## TlMnScSe3 [Cmcm]
r2SCAN+rVV10 results
scandium electric field gradient (V_zz): 1.90 ×10²¹ V/m²
EFG asymmetry parameter η at the Sc site: 0.12
magnitude of C_Q(Sc): 10.1 MHz
frequency of the uppermost Sc NQR line: 2.16 MHz

## tetragonal ScZrCo₂ [P4/mmm]
r2SCAN meta-GGA results
Drude plasma frequency: 4.44 eV
square root of the mean-square Fermi velocity: 5.58 ×10⁵ m/s
ρλ: 14.3 ×10⁻¹⁶ Ω m²
plasma frequency along the direction where it is lowest: 4.41 eV
maximum plasma energy ħω_p: 4.49 eV
resistivity scaling figure of merit ρλ for the best axis: 14.3 ×10⁻¹⁶ Ω m²

## tetragonal Ca₂Zn₃Ga₄Al [P-4m2]
r2SCAN meta-GGA results
ΔE_f: -0.41 eV/atom

## tetragonal K₂AuPuO₆ [I4/mmm]
r2SCAN shifted to the HSE06 gap results
calculated onset–gap separation (E_onset − E_gap): 0.04 eV
threshold energy for direct absorption of 10 per micrometer: 2.30 eV
direct contribution to the absorption coefficient at 589 nm: 1.8 per μm
theoretical maximum power conversion efficiency of a 0.5 μm thick solar cell from direct absorption: 22.3 %

## monoclinic CaCoO₃ [C2/c]
r2SCAN+U results
mean Bader charge on calcium atoms: 1.62 e
mean Bader charge on cobalt atoms: 1.74 e
mean Bader charge on oxygen atoms: -1.12 e

## tetragonal YPd₂Pt [P4/mmm]
r2SCAN meta-GGA results
Y 4d orbital occupancy per atom: 2.0
yttrium 4d band centre (filled states only, Fermi level at zero): -2.95 eV
Pd 4d orbital occupancy per atom: 9.3
palladium 4d band centre (filled states only, Fermi level at zero): -2.62 eV
Pt 5d orbital occupancy per atom: 9.1
platinum 5d band centre (filled states only, Fermi level at zero): -2.75 eV

## tetragonal ScTiIr₂ [P4/mmm]
r2SCAN meta-GGA results
450 nm reflectance: 51 %
550 nm reflectance: 52 %
633 nm reflectance: 55 %
650 nm reflectance: 56 %

## monoclinic RbCm₂F₈ [C2/m]
r2SCAN meta-GGA results
net magnetic moment: 13 μB per formula unit
magnetic polarization J: 0.89 T
spin polarization ratio at the Fermi level: 100 %

## monoclinic Sr₂Sb₂S₅ [P2₁/c]
r2SCAN+rVV10 results
calculated smallest direct band-gap energy E_g,dir: 2.21 eV
calculated electronic band gap E_g with SOC included: 2.16 eV

## tetragonal AuGe₅Se₄ [I4/mmm]
r2SCAN meta-GGA results
Au 5d orbital occupancy per atom: 9.6
gold 5d band centre (filled states only, Fermi level at zero): -4.93 eV
Ge 4s orbital occupancy per atom: 1.8
germanium 4s band centre (filled states only, Fermi level at zero): -7.66 eV
Ge 4p orbital occupancy per atom: 2.1
Se 4p orbital occupancy per atom: 4.3

## monoclinic La₂Pt₆Si [C2/m]
r2SCAN meta-GGA results
La-5d N(E_F) per eV per La atom: 0.32
La-4f N(E_F) per eV per La atom: 0.044
Pt-5d N(E_F) per eV per Pt atom: 0.21
Si-3p N(E_F) per eV per Si atom: 0.36

## tetragonal CaMg₄Ge₂ [P4₂/mnm]
r2SCAN meta-GGA results
calcium electric field gradient (V_zz): 0.70 ×10²¹ V/m²
EFG asymmetry parameter η at the Ca site: 0.16
magnitude of C_Q(Ca): 0.688 MHz
frequency of the uppermost Ca NQR line: 0.147 MHz
magnesium electric field gradient (V_zz): 0.70 ×10²¹ V/m²
EFG asymmetry parameter η at the Mg site: 0.92

## La6GeSe4 [Cmcm]
HSE06 hybrid DFT results
calculated bandgap energy: 0.00 eV

## trigonal IrTlPbH₆ [P3m1]
r2SCAN meta-GGA results
shortest Ir–H distance: 1.66 Å
shortest Pb–H distance: 2.51 Å
shortest Tl–H distance: 2.66 Å

## orthorhombic Ca₄In₃Ge [Pmm2]
r2SCAN meta-GGA results
imaginary part of the interband dielectric function at 0.5 eV: 9.6
imaginary part of the interband dielectric function at 0.75 eV: 8.8
imaginary part of the interband dielectric function at 1 eV: 10
imaginary part of the interband dielectric function at 1.25 eV: 11
imaginary part of the interband dielectric function at 1.5 eV: 21
imaginary part of the interband dielectric function at 2 eV: 19

## orthorhombic RbLuBeSe₃ [Cmcm]
r2SCAN with spin–orbit coupling results
r2SCAN band gap with spin-orbit coupling: 2.43 eV